Computed values

Hf3Zr2CN4 [R3m]
functional: GGA-PBEsol
D(E) averaged from about 0.2 eV below to about 0.2 eV above E_F: 0.307 states/eV per atom

TiVGe2Si2 [C2, no. 5], lattice parameters set to TiTaGe2Si2 values
functional: GGA-PBEsol
D(E) averaged from about 0.2 eV below to about 0.2 eV above E_F: 0.393 states/eV per atom

Ti2GaSi [P63/mmc, no. 194]
functional: GGA-PBE
D(E) averaged from about 0.2 eV below to about 0.2 eV above E_F: 0.593 states/eV per atom

Sc2In2Te3 [R-3m, no. 166]
functional: PBE+D3(BJ)
D(E) averaged from about 0.2 eV below to about 0.2 eV above E_F: 0.963 states/eV per atom

AgInTe2 [R3m, no. 160], (11-20)-plane biaxial strain: -1.6%
functional: GGA-PBE
D(E) averaged from about 0.2 eV below to about 0.2 eV above E_F: 0.451 states/eV per atom
average electron speed at the Fermi level: 6.220 10⁵ m/s

TiNiGe2 [Pmn21, no. 31]
functional: AM05
D(E) averaged from about 0.2 eV below to about 0.2 eV above E_F: 0.387 states/eV per atom

Ge4Si3C [Cm, no. 8], (001)-plane biaxial strain: -3.6%
functional: r²SCAN
D(E) averaged from about 0.2 eV below to about 0.2 eV above E_F: 0.086 states/eV per atom
average in-plane stress (tensile positive): -7.630 GPa

HfZrNbN3 [P3m1, no. 156], (0001)-plane biaxial strain: +0.8%
functional: r²SCAN
D(E) averaged from about 0.2 eV below to about 0.2 eV above E_F: 0.342 states/eV per atom
E(ε) − E(0): 1.977 meV per atom
average in-plane stress (tensile positive): 3.577 GPa

V2Te3 [R-3], +2% biaxial strain in the (0001) plane
functional: GGA-PBE
D(E) averaged from about 0.2 eV below to about 0.2 eV above E_F: 0.988 states/eV per atom
spin polarization near E_F: 92.85 %
maximum spin magnetic moment on a single atom: 2.070 μ_B
E(ε) − E(0): 4.762 meV per atom
average in-plane stress (tensile positive): 1.556 GPa

MoSiC2 [P63mc], +2% biaxial strain in the (0001) plane
functional: GGA-PBE
remark: doubtful
D(E) averaged from about 0.2 eV below to about 0.2 eV above E_F: 0.344 states/eV per atom

WIrO6 [P4/mmm, no. 123]
functional: r²SCAN
D(E) averaged from about 0.2 eV below to about 0.2 eV above E_F: 0.387 states/eV per atom

NiAs-type IrSn
functional: GGA-PBE
D(E) averaged from about 0.2 eV below to about 0.2 eV above E_F: 0.396 states/eV per atom
average electron speed at the Fermi level: 7.494 10⁵ m/s

Ca2TiMnBi4 [P-4m2, no. 115]
functional: r²SCAN
remark: doubtful
D(E) averaged from about 0.2 eV below to about 0.2 eV above E_F: 0.469 states/eV per atom
spin polarization near E_F: -59.65 %
maximum spin magnetic moment on a single atom: 3.947 μ_B

LuNi2P2C [I4/mmm, no. 139]
functional: optB88-vdW
D(E) averaged from about 0.2 eV below to about 0.2 eV above E_F: 0.514 states/eV per atom

ZrSi2 [I4/mmm, no. 139]
functional: PBE+SOC
D(E) averaged from about 0.2 eV below to about 0.2 eV above E_F: 0.801 states/eV per atom
average electron speed at the Fermi level: 4.559 10⁵ m/s

PbBi [P-6m2]
functional: PBE+D3
D(E) averaged from about 0.2 eV below to about 0.2 eV above E_F: 0.547 states/eV per atom
average electron speed at the Fermi level: 11.79 10⁵ m/s
energy relative to the Cmmm phase: -3.29 meV per atom

Cu3Al [P-3m1, no. 164], P = 2 GPa
functional: WC
D(E) averaged from about 0.2 eV below to about 0.2 eV above E_F: 0.267 states/eV per atom
average electron speed at the Fermi level: 8.103 10⁵ m/s

Mo3Sn [Pm-3n, no. 223], lattice parameters set to Nb3Sn values
functional: r²SCAN
D(E) averaged from about 0.2 eV below to about 0.2 eV above E_F: 0.673 states/eV per atom

Ce3Ga [Pm-3m], at 0.5 GPa
functional: PBE+SOC
D(E) averaged from about 0.2 eV below to about 0.2 eV above E_F: 2.839 states/eV per atom
average electron speed at the Fermi level: 1.416 10⁵ m/s

Cu2CdSnO4 [I4mm], at 10 GPa
functional: r²SCAN+D3(BJ)
D(E) averaged from about 0.2 eV below to about 0.2 eV above E_F: 0.382 states/eV per atom

BiNb2Ge2Sb [P4mm, no. 99], (100)-plane biaxial strain: +1.6%
functional: GGA-PBEsol
D(E) averaged from about 0.2 eV below to about 0.2 eV above E_F: 0.303 states/eV per atom
E(ε) − E(0): 6.773 meV per atom
average in-plane stress (tensile positive): 3.484 GPa

WRuIrCo [Pmmm, no. 47], -1.5% uniaxial deformation along [100]
functional: revPBE
D(E) averaged from about 0.2 eV below to about 0.2 eV above E_F: 0.513 states/eV per atom
average electron speed at the Fermi level: 4.735 10⁵ m/s

IrNiSi2 [Pmm2, no. 25], under biaxial strain of +2% in the (001) plane, other dimensions fixed
functional: optB88-vdW
D(E) averaged from about 0.2 eV below to about 0.2 eV above E_F: 0.293 states/eV per atom
average electron speed at the Fermi level: 5.368 10⁵ m/s

TlI3 [I4/mmm, no. 139]
functional: vdW-DF
remark: doubtful
D(E) averaged from about 0.2 eV below to about 0.2 eV above E_F: 0.851 states/eV per atom
average electron speed at the Fermi level: 5.048 10⁵ m/s

Li2FeTe2 [P-4m2, no. 115]
functional: GGA-PBE
remark: not the ground state; doubtful
D(E) averaged from about 0.2 eV below to about 0.2 eV above E_F: 0.833 states/eV per atom

Ta3PtSi4 [Pm, no. 6], (001)-plane biaxial strain: +2%
functional: r²SCAN
D(E) averaged from about 0.2 eV below to about 0.2 eV above E_F: 0.460 states/eV per atom
E(ε) − E(0): 6.436 meV per atom
average in-plane stress (tensile positive): 3.615 GPa

Fe2Pt3Pd3 [P4mm]
functional: r²SCAN
D(E) averaged from about 0.2 eV below to about 0.2 eV above E_F: 0.675 states/eV per atom
spin polarization near E_F: -39.58 %
maximum spin magnetic moment on a single atom: 3.500 μ_B

Si3CGe2 [P3m1, no. 156], P = 2 GPa
functional: GGA-PBEsol
D(E) averaged from about 0.2 eV below to about 0.2 eV above E_F: 0.153 states/eV per atom

CoNiZnSn [P4mm], +1.2% biaxial strain in the (001) plane
functional: DFT-LDA
D(E) averaged from about 0.2 eV below to about 0.2 eV above E_F: 0.698 states/eV per atom
spin polarization near E_F: 0.95 %
maximum spin magnetic moment on a single atom: 0.479 μ_B

AuCu3-type ScGa3
functional: optB86b-vdW
remark: doubtful
D(E) averaged from about 0.2 eV below to about 0.2 eV above E_F: 0.459 states/eV per atom
average electron speed at the Fermi level: 5.966 10⁵ m/s

CSi7 [Pm, no. 6]
functional: GFN1-xTB (tight binding)
D(E) averaged from about 0.2 eV below to about 0.2 eV above E_F: 0.041 states/eV per atom

PbVCSn [P3m1, no. 156]
functional: GGA-PBEsol
D(E) averaged from about 0.2 eV below to about 0.2 eV above E_F: 0.798 states/eV per atom
average electron speed at the Fermi level: 2.593 10⁵ m/s
spin polarization near E_F: 39.83 %
maximum spin magnetic moment on a single atom: 1.824 μ_B